{"compound": "a-SiC:H with 42 at.% H (modeled as Si40C44H60)", "system": "reaction Si-H + NH3 → Si-NH2 + H2 of one molecule with one Si-H bond, attack at Si bearing 2 H and 2 C, leaving H attached to 1 Si, one 1.49 Å bond chosen as representative", "method": "PBE0-D3(BJ) on r2SCAN+rVV10 geometries", "remark": "the glass is a bond-switching model", "theoretical Γ-point band gap of the cell before the molecule is introduced [eV]": 4.32, "theoretical band gap Eg of the simulation cell (Γ point, pre-reactive complex) [eV]": 4.30, "theoretical HOMO–LUMO gap of the transition-state cell at Γ [eV]": 4.26, "theoretical Γ-point electronic gap of the cell in the reaction's final state [eV]": 4.29}
{"compound": "gas-phase reaction Zr(OMe)3(OiPr) → Zr(OMe)2(OiPr) + OMe", "method": "ωB97M(2)//PBE0-D3(BJ)", "remark": "not checked against measurements", "enthalpy of bond dissociation at 298 K [kJ mol⁻¹]": 467.8}
{"compound": "N/ScSi(010) (adatom layer, Sc/Si-terminated surface, c < a < b)", "system": "surface cell area 1.16 nm²", "method": "r2SCAN+rVV10//rev-vdW-DF2", "remark": "not checked against measurements", "adlayer formation energy per adsorbate at 0.9/nm², with gas-phase N2 as the reference state [eV]": -0.96}
{"compound": "amorphous InGaZnO4", "system": "In atom (bonded to 5 O; 3.97 Å from the defect) at an O vacancy holding one H (charge +1; as H on metal; the missing O was bonded to 1 In, 1 Ga and 2 Zn; nearest metals Ga at 1.9 Å, In at 2.3 Å, Zn at 2.6 Å, Zn at 3.1 Å and In at 3.6 Å)", "method": "r2SCAN meta-GGA", "remark": "not checked against measurements; a learned potential made the glass; includes a lasting rearrangement of the glass; without the cell's charged background, about 0.2 eV higher per unit of positive charge; with the core hole its sign may differ", "initial-state In 1s core-level binding energy shift relative to the In average in the defect-free film [eV]": 0.04, "defect-induced initial-state shift in the In 1s binding energy of the same atom [eV]": -0.11}
{"compound": "amorphous In-Ga oxide (In:Ga = 2:1)", "system": "O atom (bonded to 3 In and 1 Ga; 3.92 Å from the defect) at interstitial H (charge -1; as a hydroxyl; nearest metals In at 2.4 Å, In at 2.6 Å, In at 2.7 Å, In at 2.8 Å and Ga at 3.1 Å)", "method": "LAK on r2SCAN geometries", "remark": "such values missed their lab check; a learned potential made the glass; metals trap two of the electrons, and in HSE06 such forms are almost never as stable as charge +1", "C_Q(¹⁷O) [MHz]": -1.97}
{"compound": "hydrogen-passivated (2×1) reconstruction of the silicon (001) surface, outside the reaction site", "system": "reaction Si2H6(g) → SiH3* + SiH3* (dissociative adsorption; SiH3 goes to the Si atom and SiH3 to the Sn atom) at the two atoms of one dimer (bare Si and bare Sn), 2.36 nm² surface cell", "method": "transition-state theory on r2SCAN+rVV10", "remark": "this method missed its lab check on barriers; one fragment hasn't reached its own site", "common logarithm of the barrier-crossing frequency per free site, in s⁻¹, from the gas at 1 Torr and 400 °C": 1.6, "common logarithm of the barrier-crossing frequency per free site, in s⁻¹, from the gas at 1 Torr and 600 °C": 1.7, "common logarithm of the barrier-crossing frequency per free site, in s⁻¹, from the gas at 1 Torr and 800 °C": 1.7, "common logarithm of the barrier-crossing frequency per free site, in s⁻¹, from the gas at 1 Torr and 1000 °C": 1.8, "log10(k/s⁻¹) from the adsorbed state at 400 °C": 8.7, "log10(k/s⁻¹) from the adsorbed state at 600 °C": 9.5}
{"compound": "SiO2/4H-SiC (polar faces, model 4)", "system": "O atom (bonded to 2 Si at 1.63 to 1.64 Å with an angle of 133°; 5.0 Å into the amorphous SiO2 from the interface at the Si face (0001) of 4H-SiC) in a stack", "method": "HSE06 ΔSCF", "remark": "atoms' shifts narrowly missed their lab check; one small model of the interface", "O 1s chemical shift from the average binding energy in the bulk-like region of the amorphous SiO2 [eV]": -0.10}
{"compound": "the reaction (Cp)* → cyclo[CCHCHCHCH]* + H* on Si-terminated MnP-type RhSi(011) (axes b < a < c)", "method": "harmonic transition-state theory on RPBE//rev-vdW-DF2", "remark": "the barrier may be too low, as DFT didn't follow the whole path", "lg(k_fwd/s⁻¹) at 200 °C": -0.6, "lg(k_fwd/s⁻¹) at 300 °C": 1.7, "lg(k_fwd/s⁻¹) at 400 °C": 3.4, "log10 of the reverse rate constant in s⁻¹ at 300 °C, per site at unit coverages": 4.7}
{"compound": "amorphous Al2O3 with 7.2 OH per 100 Å² of surface", "system": "MoCl5 adsorbed on a full inhibitor layer of butylsilane (bound by SiH3(nBu) + H* → SiC4H11* + H2; 2.7 per nm²), less one molecule per cell,, 1.11 nm² supercell, gas pressure 10 Pa", "method": "transition-state theory on optB88-vdW//r2SCAN+rVV10", "remark": "not checked against measurements; one patch of a glass that a learned potential made; the slab has a lower form; with estimated vibrations", "common logarithm of the fraction of sites occupied by the intact molecule at equilibrium at 400 °C, disregarding reactions": -4.5}
{"compound": "reaction Rh(hfac)(CO)2(g) + 3 (CH3)2NNH2(g) → Rh(s) + 3 CH3NCH2(g) + 3 HCN(g) + 4 CO(g) + 1/2 H2(g) + 6 HF(g)", "system": "hfac: hexafluoroacetylacetonate", "method": "r2SCAN+rVV10//rev-vdW-DF2", "remark": "this method missed its lab check, putting depositions too far uphill", "reaction energy from total electronic energies [eV]": 6.84, "ΔrG at 200 °C, pi = 1 bar for every gas [eV]": -3.59, "ΔrG at 300 °C, pi = 1 bar for every gas [eV]": -5.52, "ΔrG at 400 °C, pi = 1 bar for every gas [eV]": -7.45}
{"compound": "gas-phase reaction Ru(tmm)(CO)3 → Ru(tmm)(CO)2 + CO", "system": "tmm: trimethylenemethane", "method": "ωB97M(2)//PBE0-D3(BJ)", "remark": "the same calculation in ωB97M-V missed its lab check", "enthalpy of reaction at 298 K [kJ mol⁻¹]": 192.5}
{"compound": "the reaction CH2NC(CH3)NC* → CHNC(CH3)NC* + H* on Co(0001)", "method": "RPBE//rev-vdW-DF2", "activation energy from the adsorbed reactant [eV]": 0.46}
{"compound": "amorphous In-Zn oxide (In:Zn = 1:1)", "system": "O atom (bonded to 1 In and 3 Zn; 2.95 Å from the defect) at interstitial H (charge -1; as a hydroxyl; nearest metals Zn at 2.4 Å, Zn at 2.4 Å, Zn at 2.5 Å, In at 2.7 Å and In at 3.0 Å)", "method": "LAK on r2SCAN geometries", "remark": "such values missed their lab check; a learned potential made the glass; it may ionize in a larger cell; metals trap two of the electrons, and in HSE06 such forms are almost never as stable as charge +1", "C_Q(¹⁷O) [MHz]": 2.78}
{"compound": "In-Ga-Zn oxide (amorphous, 5:1:6 metal atomic ratio)", "system": "O atom (neighbours Zn at 1.92 Å (which has 4 O), Zn at 1.99 Å (4 O), Zn at 2.13 Å (5 O), In at 2.18 Å (6 O)), defect-free quenched configuration #2", "method": "r2SCAN ΔSCF", "remark": "not checked against measurements; a learned potential made the glass", "O 1s core-level binding energy shift relative to the O average in the defect-free film [eV]": 0.09}
{"compound": "perovskite SrTiO3:Al,F (1 Al_Ti + 1 F_O per 8 f.u.)", "system": "minimum-energy configuration among those sampled, fully optimized, P1 symmetry, a ≤ b ≤ c in pseudocubic notation", "method": "r2SCAN+rVV10", "remark": "not checked against measurements; its symmetry isn't settled", "lattice parameter a [Å]": 3.874, "cell parameter along the b axis [Å]": 3.874, "lattice parameter c [Å]": 3.909, "cell volume per formula unit [Å^3]": 58.66, "average cation–anion–cation bond angle between linked octahedra [deg]": 174.9}
{"compound": "Sn-doped t-Hf0.5Zr0.5O2 (P42/nmc, 18.8% Sn on cation sites)", "system": "cell and ions relaxed to zero stress, single Hf13Zr13Sn6O64 SQS cell", "method": "DFT-LDA", "remark": "the same calculation in r2SCAN+rVV10 missed its lab check; linear only in small fields; functionals disagree widely", "⟨ε^S⟩, static relative permittivity": 65.8, "lowest principal clamped static permittivity ε^S": 19.3, "intermediate principal low-frequency dielectric constant at constant strain, ionic plus electronic": 74.8, "largest principal static relative permittivity ε^S": 103.3}
{"compound": "Σ83 (735)[11-2] symmetric tilt grain boundary in diamond-cubic C", "method": "DFT (PBEsol)", "remark": "from thin grains and few k-points, so it can be tenths of an eV off", "highest occupied state energy referenced to the bulk valence-band maximum [eV]": -0.22, "energy of the lowest empty state relative to the bulk conduction-band edge [eV]": -0.07}
{"compound": "bare TiN(100)", "system": "bis(ethylcyclopentadienyl)ruthenium adsorbed on a full inhibitor layer of hexafluoroacetylacetone (enol) (bound by Hhfac → C5HO2F6* + ½ H2; 2.8 per nm²), less one molecule per cell,, 1.78 nm² cell", "method": "transition-state theory on optB88-vdW//r2SCAN+rVV10", "remark": "not checked against measurements; its electronic state is in doubt; with estimated vibrations", "Arrhenius Ea for molecular desorption at 250 °C [eV]": 0.73, "log10[k_des,mol (s⁻¹)] at 150 °C": 9.5, "log10[k_des,mol (s⁻¹)] at 250 °C": 11.2, "log10[k_des,mol (s⁻¹)] at 350 °C": 12.3}
{"compound": "H-free a-SiO_xC_y with 9 at.% C (cell composition Si42C10O64)", "system": "reaction Si-C + HF → Si-F + H-C of one molecule with one Si-C bond, one typical bond, r(Si–C) = 1.89 Å, CN(attacked Si) = 3 O + 1 C, CN(leaving C) = 4 Si, θ at C = 107°, 114°, 117° relative to the bond", "method": "rev-vdW-DF2 on r2SCAN+rVV10 geometries", "remark": "the same calculation in r2SCAN+rVV10 missed its lab check on reaction energies; the glass is a bond-switching model", "energy of reaction from the separated gas molecule and glass, negative when energetically favored [eV]": 0.52}
{"compound": "amorphous Ga2O3", "system": "Ga atom (bonded to 5 O; 2.90 Å from the defect) at an O vacancy holding one H (charge -1; as H on metal; the missing O was bonded to 3 Ga; nearest metals Ga at 1.3 Å, Ga at 1.8 Å, Ga at 2.5 Å, Ga at 3.0 Å and Ga at 3.1 Å)", "method": "LAK on r2SCAN geometries", "remark": "such values missed their lab check; a learned potential made the glass; metals trap two of the electrons, and in HSE06 such forms are almost never as stable as charge +1", "quadrupole interaction constant C_Q of the ⁷¹Ga nucleus [MHz]": 16.9}
{"compound": "a free-standing (001) film of 2 cation layers cut from tetragonal (P42/nmc) ZrO2", "system": "indexed on a 3.6 × 3.6 × 5.2 Å cell, with 2 × (O replaced by 2 F) on each face per 26 Å² cell", "method": "r2SCAN+rVV10", "remark": "not checked against measurements; the film left that phase as it relaxed, and what it became depends on the search; the k-mesh can miss a band edge", "E_vac − E_VBM averaged over both surfaces [eV]": 8.12, "electron affinity χ (two-surface average) [eV]": 3.39, "theoretical bandgap energy (counting any surface states) [eV]": 4.73}
{"compound": "gas-phase dissociation FeCpH(CO) → FeCp(CO) + H", "method": "B2GP-PLYP-D3(BJ)//ωB97X-D3(BJ)", "remark": "not checked against measurements; spin-contaminated", "BDE(0 K) [eV]": 2.62}
{"compound": "Pt(111)/amorphous ZrO2/Pt(111) stack", "system": "Pt atom (bonded to 1 O at 2.10 Å and 9 Pt at 2.72 to 2.88 Å; in the electrode's outer plane) in a stack", "method": "PBEsol ΔSCF on r2SCAN geometries", "remark": "atoms' shifts narrowly missed their lab check; one small model of the interface", "Pt 4f binding energy shift relative to the average peak position in the electrode interior [eV]": 0.38, "initial-state Pt 4f binding-energy shift with respect to the average line position in the electrode interior [eV]": 0.21, "core-hole screening contribution to the Pt 4f binding energy shift from the average line position inside the electrode [eV]": 0.17}
{"compound": "adsorbed Zn(C2H5)(acac) on the ruthenium (0001) surface", "system": "acac: acetylacetonate", "method": "optB88-vdW//rev-vdW-DF2", "remark": "the same calculation in rev-vdW-DF2 missed its lab check", "adsorption energy E_ads (negative = bound) [eV]": -2.46, "energy of formation from Zn(s), CH4(g), H2O(g) and H2(g) [eV]": 4.32}